Simulation summary

Q: What does r2SCAN+rVV10 give for Rb3Ce3GeS8 (R-3m)?
A: The cell volume per atom is 29.4 Å3/atom.